{"formula": "isolated neutral Cu–Sr atom pair", "case": "lowest electronic state found, spin-unrestricted", "xc": "scalar-relativistic r2SCAN", "⟨S^2⟩ at 0.6 Å separation": 3.76, "⟨S^2⟩ at 0.7 Å separation": 0.79, "⟨S^2⟩ at 0.8 Å separation": 0.78, "⟨S^2⟩ at 0.9 Å separation": 0.77, "⟨S^2⟩ at 1 Å separation": 0.77, "⟨S^2⟩ at 1.1 Å separation": 0.77}
{"formula": "isolated neutral H–Ar atom pair", "case": "lowest electronic state found, spin-unrestricted", "xc": "scalar-relativistic r2SCAN", "⟨S^2⟩ at 0.6 Å separation": 0.75, "⟨S^2⟩ at 0.7 Å separation": 0.75, "⟨S^2⟩ at 0.8 Å separation": 0.75, "⟨S^2⟩ at 0.9 Å separation": 0.75, "⟨S^2⟩ at 1 Å separation": 0.75, "⟨S^2⟩ at 1.1 Å separation": 0.75}
{"formula": "isolated neutral Ga–Xe atom pair", "case": "lowest electronic state found, spin-unrestricted", "xc": "scalar-relativistic r2SCAN", "⟨S^2⟩ at 1.3 Å separation": 0.76, "⟨S^2⟩ at 1.4 Å separation": 0.76, "⟨S^2⟩ at 1.5 Å separation": 0.76, "⟨S^2⟩ at 1.6 Å separation": 0.76, "⟨S^2⟩ at 1.8 Å separation": 0.76, "⟨S^2⟩ at 2 Å separation": 0.76}
{"formula": "an isolated pair of neutral C and Re atoms", "case": "lowest electronic state found, spin-unrestricted", "xc": "scalar-relativistic r2SCAN", "⟨S^2⟩ at 0.2 Å separation": 0.75, "⟨S^2⟩ at 0.25 Å separation": 0.75, "⟨S^2⟩ at 0.3 Å separation": 0.75, "⟨S^2⟩ at 0.35 Å separation": 0.75, "⟨S^2⟩ at 0.4 Å separation": 0.75, "⟨S^2⟩ at 0.45 Å separation": 0.75}
{"formula": "isolated neutral B–Xe atom pair", "case": "lowest electronic state found, spin-unrestricted", "xc": "scalar-relativistic r2SCAN", "⟨S^2⟩ at 0.45 Å separation": 3.75, "⟨S^2⟩ at 0.5 Å separation": 3.75, "⟨S^2⟩ at 0.6 Å separation": 3.75, "⟨S^2⟩ at 0.7 Å separation": 3.76, "⟨S^2⟩ at 0.8 Å separation": 3.76, "⟨S^2⟩ at 0.9 Å separation": 3.76}
{"formula": "an isolated pair of neutral Sb and Tl atoms", "case": "lowest electronic state found, spin-unrestricted", "xc": "scalar-relativistic r2SCAN", "⟨S^2⟩ at 0.4 Å separation": 2.01, "⟨S^2⟩ at 0.45 Å separation": 2.01, "⟨S^2⟩ at 0.5 Å separation": 1.00, "⟨S^2⟩ at 0.6 Å separation": 6.01, "⟨S^2⟩ at 0.7 Å separation": 2.01, "⟨S^2⟩ at 0.8 Å separation": 2.01}
{"formula": "isolated neutral Ne–La atom pair", "case": "lowest electronic state found, spin-unrestricted", "xc": "scalar-relativistic r2SCAN", "⟨S^2⟩ at 0.2 Å separation": 0.75, "⟨S^2⟩ at 0.25 Å separation": 0.75, "⟨S^2⟩ at 0.3 Å separation": 0.75, "⟨S^2⟩ at 0.35 Å separation": 0.75, "⟨S^2⟩ at 0.4 Å separation": 0.75, "⟨S^2⟩ at 0.45 Å separation": 3.76}
{"formula": "an isolated pair of neutral Li and B atoms", "case": "lowest electronic state found, spin-unrestricted", "xc": "scalar-relativistic r2SCAN", "⟨S^2⟩ at 0.25 Å separation": 2.01, "⟨S^2⟩ at 0.3 Å separation": 2.01, "⟨S^2⟩ at 0.35 Å separation": 2.02, "⟨S^2⟩ at 0.4 Å separation": 2.02, "⟨S^2⟩ at 0.45 Å separation": 2.02, "⟨S^2⟩ at 0.5 Å separation": 2.02}
{"formula": "an isolated pair of neutral P and As atoms", "case": "lowest electronic state found, spin-unrestricted", "xc": "scalar-relativistic r2SCAN", "⟨S^2⟩ at 1.1 Å separation": 0.00, "⟨S^2⟩ at 1.2 Å separation": 0.00, "⟨S^2⟩ at 1.3 Å separation": 0.00, "⟨S^2⟩ at 1.4 Å separation": 0.00, "⟨S^2⟩ at 1.5 Å separation": 0.00, "⟨S^2⟩ at 1.6 Å separation": 0.00}
{"formula": "isolated neutral Ta–Pt atom pair", "case": "lowest electronic state found, spin-unrestricted", "xc": "scalar-relativistic r2SCAN", "⟨S^2⟩ at 0.45 Å separation": 3.76, "⟨S^2⟩ at 0.5 Å separation": 0.76, "⟨S^2⟩ at 0.6 Å separation": 0.75, "⟨S^2⟩ at 0.7 Å separation": 0.76, "⟨S^2⟩ at 0.8 Å separation": 3.76, "⟨S^2⟩ at 0.9 Å separation": 3.76}
{"formula": "isolated neutral Mg–Mn atom pair", "case": "lowest electronic state found, spin-unrestricted", "xc": "scalar-relativistic r2SCAN", "⟨S^2⟩ at 1.6 Å separation": 4.29, "⟨S^2⟩ at 1.8 Å separation": 8.90, "⟨S^2⟩ at 2 Å separation": 8.98, "⟨S^2⟩ at 2.2 Å separation": 9.08, "⟨S^2⟩ at 2.4 Å separation": 9.15, "⟨S^2⟩ at 2.6 Å separation": 8.80}
{"formula": "isolated neutral He–N atom pair", "case": "lowest electronic state found, spin-unrestricted", "xc": "scalar-relativistic r2SCAN", "⟨S^2⟩ at 0.6 Å separation": 0.75, "⟨S^2⟩ at 0.7 Å separation": 0.76, "⟨S^2⟩ at 0.8 Å separation": 0.76, "⟨S^2⟩ at 0.9 Å separation": 0.76, "⟨S^2⟩ at 1 Å separation": 0.76, "⟨S^2⟩ at 1.1 Å separation": 0.76}
{"formula": "an isolated pair of neutral Te and Au atoms", "case": "lowest electronic state found, spin-unrestricted", "xc": "scalar-relativistic r2SCAN", "⟨S^2⟩ at 0.9 Å separation": 0.75, "⟨S^2⟩ at 1 Å separation": 0.75, "⟨S^2⟩ at 1.1 Å separation": 0.75, "⟨S^2⟩ at 1.2 Å separation": 0.76, "⟨S^2⟩ at 1.3 Å separation": 0.75, "⟨S^2⟩ at 1.4 Å separation": 0.75}
{"formula": "isolated neutral Ag–Hf atom pair", "case": "lowest electronic state found, spin-unrestricted", "xc": "scalar-relativistic r2SCAN", "⟨S^2⟩ at 0.9 Å separation": 3.78, "⟨S^2⟩ at 1 Å separation": 3.78, "⟨S^2⟩ at 1.1 Å separation": 3.78, "⟨S^2⟩ at 1.2 Å separation": 3.77, "⟨S^2⟩ at 1.3 Å separation": 3.76, "⟨S^2⟩ at 1.4 Å separation": 3.76}
{"formula": "isolated neutral Rb–I atom pair", "case": "lowest electronic state found, spin-unrestricted", "xc": "scalar-relativistic r2SCAN", "⟨S^2⟩ at 0.7 Å separation": 2.00, "⟨S^2⟩ at 0.8 Å separation": 2.00, "⟨S^2⟩ at 0.9 Å separation": 2.00, "⟨S^2⟩ at 1 Å separation": 2.00, "⟨S^2⟩ at 1.1 Å separation": 2.00, "⟨S^2⟩ at 1.2 Å separation": 2.00}
{"formula": "isolated neutral Be–Pt atom pair", "case": "lowest electronic state found, spin-unrestricted", "xc": "scalar-relativistic r2SCAN", "⟨S^2⟩ at 0.45 Å separation": 0.00, "⟨S^2⟩ at 0.5 Å separation": 0.00, "⟨S^2⟩ at 0.6 Å separation": 0.00, "⟨S^2⟩ at 0.7 Å separation": 0.00, "⟨S^2⟩ at 0.8 Å separation": 0.00, "⟨S^2⟩ at 0.9 Å separation": 0.00}
{"formula": "isolated neutral He–Cs atom pair", "case": "lowest electronic state found, spin-unrestricted", "xc": "scalar-relativistic r2SCAN", "⟨S^2⟩ at 1.4 Å separation": 0.75, "⟨S^2⟩ at 1.5 Å separation": 0.75, "⟨S^2⟩ at 1.6 Å separation": 0.75, "⟨S^2⟩ at 1.8 Å separation": 0.75, "⟨S^2⟩ at 2 Å separation": 0.75, "⟨S^2⟩ at 2.2 Å separation": 0.75}
{"formula": "isolated neutral Ti–Sn atom pair", "case": "lowest electronic state found, spin-unrestricted", "xc": "scalar-relativistic r2SCAN", "⟨S^2⟩ at 0.25 Å separation": 2.01, "⟨S^2⟩ at 0.3 Å separation": 2.01, "⟨S^2⟩ at 0.35 Å separation": 2.01, "⟨S^2⟩ at 0.4 Å separation": 0.00, "⟨S^2⟩ at 0.45 Å separation": 0.00, "⟨S^2⟩ at 0.5 Å separation": 2.01}
{"formula": "an isolated pair of neutral Fe and Pt atoms", "case": "lowest electronic state found, spin-unrestricted", "xc": "scalar-relativistic r2SCAN", "⟨S^2⟩ at 0.3 Å separation": 0.00, "⟨S^2⟩ at 0.35 Å separation": 0.00, "⟨S^2⟩ at 0.4 Å separation": 0.00, "⟨S^2⟩ at 0.45 Å separation": 0.00, "⟨S^2⟩ at 0.5 Å separation": 2.01, "⟨S^2⟩ at 0.6 Å separation": 2.62}
{"formula": "an isolated pair of neutral Rh and Au atoms", "case": "lowest electronic state found, spin-unrestricted", "xc": "scalar-relativistic r2SCAN", "⟨S^2⟩ at 1.5 Å separation": 2.04, "⟨S^2⟩ at 1.6 Å separation": 2.02, "⟨S^2⟩ at 1.8 Å separation": 2.02, "⟨S^2⟩ at 2 Å separation": 2.01, "⟨S^2⟩ at 2.2 Å separation": 2.01, "⟨S^2⟩ at 2.4 Å separation": 2.01}
{"formula": "isolated neutral Ar–Ta atom pair", "case": "lowest electronic state found, spin-unrestricted", "xc": "scalar-relativistic r2SCAN", "⟨S^2⟩ at 2.2 Å separation": 8.76, "⟨S^2⟩ at 2.4 Å separation": 3.79, "⟨S^2⟩ at 2.6 Å separation": 3.79, "⟨S^2⟩ at 2.8 Å separation": 3.80, "⟨S^2⟩ at 3 Å separation": 3.80, "⟨S^2⟩ at 3.25 Å separation": 3.80}
{"formula": "isolated neutral Sc–In atom pair", "case": "lowest electronic state found, spin-unrestricted", "xc": "scalar-relativistic r2SCAN", "remark": "the basis may hold a barely bound electron too tightly", "⟨S^2⟩ at 0.25 Å separation": 2.00}
{"formula": "isolated neutral Ga–Kr atom pair", "case": "lowest electronic state found, spin-unrestricted", "xc": "scalar-relativistic r2SCAN", "⟨S^2⟩ at 3.25 Å separation": 0.76}
{"formula": "isolated neutral Ni–Tl atom pair", "case": "lowest electronic state found, spin-unrestricted", "xc": "scalar-relativistic r2SCAN", "⟨S^2⟩ at 0.35 Å separation": 3.76, "⟨S^2⟩ at 0.4 Å separation": 3.75, "⟨S^2⟩ at 0.45 Å separation": 0.76, "⟨S^2⟩ at 0.5 Å separation": 0.76, "⟨S^2⟩ at 0.6 Å separation": 0.76, "⟨S^2⟩ at 0.7 Å separation": 0.76}
{"formula": "isolated neutral Nb–Tc atom pair", "case": "lowest electronic state found, spin-unrestricted", "xc": "scalar-relativistic r2SCAN", "⟨S^2⟩ at 0.3 Å separation": 2.01, "⟨S^2⟩ at 0.35 Å separation": 0.00, "⟨S^2⟩ at 0.4 Å separation": 1.73, "⟨S^2⟩ at 0.45 Å separation": 2.00, "⟨S^2⟩ at 0.5 Å separation": 2.02, "⟨S^2⟩ at 0.6 Å separation": 2.01}
{"formula": "isolated neutral Be–Ba atom pair", "case": "lowest electronic state found, spin-unrestricted", "xc": "scalar-relativistic r2SCAN", "⟨S^2⟩ at 0.125 Å separation": 2.05, "⟨S^2⟩ at 0.15 Å separation": 2.01, "⟨S^2⟩ at 0.2 Å separation": 0.00, "⟨S^2⟩ at 0.25 Å separation": 0.00, "⟨S^2⟩ at 0.3 Å separation": 2.00, "⟨S^2⟩ at 0.35 Å separation": 2.01}
{"formula": "isolated neutral O–Kr atom pair", "case": "lowest electronic state found, spin-unrestricted", "xc": "scalar-relativistic r2SCAN", "⟨S^2⟩ at 0.45 Å separation": 2.00, "⟨S^2⟩ at 0.5 Å separation": 2.00, "⟨S^2⟩ at 0.6 Å separation": 0.00, "⟨S^2⟩ at 0.7 Å separation": 0.00, "⟨S^2⟩ at 0.8 Å separation": 0.00, "⟨S^2⟩ at 0.9 Å separation": 0.00}
{"formula": "isolated neutral Mn–Hg atom pair", "case": "lowest electronic state found, spin-unrestricted", "xc": "scalar-relativistic r2SCAN", "⟨S^2⟩ at 0.3 Å separation": 0.75, "⟨S^2⟩ at 0.35 Å separation": 0.75, "⟨S^2⟩ at 0.4 Å separation": 0.76, "⟨S^2⟩ at 0.45 Å separation": 0.76, "⟨S^2⟩ at 0.5 Å separation": 0.76, "⟨S^2⟩ at 0.6 Å separation": 3.76}
{"formula": "an isolated pair of neutral B and Ca atoms", "case": "lowest electronic state found, spin-unrestricted", "xc": "scalar-relativistic r2SCAN", "⟨S^2⟩ at 0.1 Å separation": 0.76, "⟨S^2⟩ at 0.125 Å separation": 0.75, "⟨S^2⟩ at 0.15 Å separation": 0.75, "⟨S^2⟩ at 0.2 Å separation": 0.75, "⟨S^2⟩ at 0.25 Å separation": 0.75, "⟨S^2⟩ at 0.3 Å separation": 0.75}
{"formula": "isolated neutral Ne–Si atom pair", "case": "lowest electronic state found, spin-unrestricted", "xc": "scalar-relativistic r2SCAN", "⟨S^2⟩ at 0.1 Å separation": 0.00, "⟨S^2⟩ at 0.125 Å separation": 0.00, "⟨S^2⟩ at 0.15 Å separation": 0.00, "⟨S^2⟩ at 0.2 Å separation": 0.00, "⟨S^2⟩ at 0.25 Å separation": 0.00, "⟨S^2⟩ at 0.3 Å separation": 0.00}
{"formula": "an isolated pair of neutral He and Mn atoms", "case": "lowest electronic state found, spin-unrestricted", "xc": "scalar-relativistic r2SCAN", "⟨S^2⟩ at 1.2 Å separation": 8.79, "⟨S^2⟩ at 1.3 Å separation": 8.80, "⟨S^2⟩ at 1.4 Å separation": 8.80, "⟨S^2⟩ at 1.5 Å separation": 8.80, "⟨S^2⟩ at 1.6 Å separation": 8.79, "⟨S^2⟩ at 1.8 Å separation": 8.79}
{"formula": "isolated neutral Zn–Cs atom pair", "case": "lowest electronic state found, spin-unrestricted", "xc": "scalar-relativistic r2SCAN", "⟨S^2⟩ at 0.7 Å separation": 0.75, "⟨S^2⟩ at 0.8 Å separation": 0.82, "⟨S^2⟩ at 0.9 Å separation": 0.78, "⟨S^2⟩ at 1 Å separation": 0.77, "⟨S^2⟩ at 1.1 Å separation": 0.77, "⟨S^2⟩ at 1.2 Å separation": 0.77}